Simulation summary

1. LaPdAl2 [Cmcm]: r2SCAN meta-GGA DOS at the Fermi level 0.47 per eV per atom
2. Mg3RhIn4 [I4/mmm]: r2SCAN meta-GGA DOS at the Fermi level 0.37 per eV per atom
3. Ac2AgOsO8 [P-1]: r2SCAN meta-GGA DOS at the Fermi level 0.19 per eV per atom
4. CaAu2Bi [Amm2]: r2SCAN meta-GGA DOS at the Fermi level 0.43 per eV per atom
5. BaFe2GeN2 [P21/m]: r2SCAN meta-GGA DOS at the Fermi level 0.25 per eV per atom
6. BaCaSi4 [Pbam]: r2SCAN meta-GGA DOS at the Fermi level 0.45 per eV per atom
7. La3Y2ScTe6 [C2/m]: r²SCAN+rVV10 DOS at the Fermi level 0.66 per eV per atom
8. TiNbAlC [P-3m1]: r2SCAN meta-GGA DOS at the Fermi level 0.26 per eV per atom
9. Hf2Nb3Ga4 [P21/c]: r2SCAN meta-GGA DOS at the Fermi level 0.54 per eV per atom
10. V4Mo3Rh [Pmmm]: r2SCAN meta-GGA DOS at the Fermi level 0.64 per eV per atom
11. AmPd2Au3 [P6/mmm]: r2SCAN meta-GGA DOS at the Fermi level 0.67 per eV per atom
12. Rh2Se [Cmcm]: r²SCAN+rVV10 DOS at the Fermi level 0.47 per eV per atom
13. SrLaCuGe3 [Fmmm]: r2SCAN meta-GGA DOS at the Fermi level 0.44 per eV per atom
14. NbCoSi [P4/nmm]: r2SCAN meta-GGA DOS at the Fermi level 0.42 per eV per atom
15. HfNiGa4 [Cmcm]: r2SCAN meta-GGA DOS at the Fermi level 0.32 per eV per atom
16. CaIrB [Cmce]: r2SCAN meta-GGA DOS at the Fermi level 0.29 per eV per atom
17. Pd2CuAg5 [Pbam]: r2SCAN meta-GGA DOS at the Fermi level 0.31 per eV per atom
18. MgNiSi2 [Cmcm]: r2SCAN meta-GGA DOS at the Fermi level 0.27 per eV per atom
19. Nb2Mn3Pd [Ama2]: r2SCAN meta-GGA DOS at the Fermi level 1.00 per eV per atom
20. YCoZn2 [Cmcm]: r2SCAN meta-GGA DOS at the Fermi level 0.46 per eV per atom
21. Y4InGa [P21/m]: r2SCAN meta-GGA DOS at the Fermi level 0.40 per eV per atom
22. Sr2Ir4Ga3Sn [P-4m2]: r2SCAN meta-GGA DOS at the Fermi level 0.40 per eV per atom
23. CrMnPtZn [F-43m]: r2SCAN meta-GGA DOS at the Fermi level 0.49 per eV per atom
24. NdPdGe2 [Cmcm]: r2SCAN meta-GGA DOS at the Fermi level 0.33 per eV per atom
25. Ca3Si4 [Immm]: r2SCAN meta-GGA DOS at the Fermi level 0.47 per eV per atom
26. Ti5Ta5Si6 [Amm2]: r2SCAN meta-GGA DOS at the Fermi level 0.70 per eV per atom
27. NiAl8 [I4/mmm]: r2SCAN meta-GGA DOS at the Fermi level 0.41 per eV per atom
28. PtSb2 [Pnnm]: r2SCAN meta-GGA DOS at the Fermi level 0.17 per eV per atom
29. Hf2PdAu6 [C2/m]: r2SCAN meta-GGA DOS at the Fermi level 0.37 per eV per atom
30. BiRh2O5 [Pnma]: r2SCAN meta-GGA DOS at the Fermi level 0.34 per eV per atom
31. YbNi2Si2 [I4/mmm]: r2SCAN meta-GGA DOS at the Fermi level 1.10 per eV per atom
32. Mg6PtAg2 [P-3m1]: r2SCAN meta-GGA DOS at the Fermi level 0.30 per eV per atom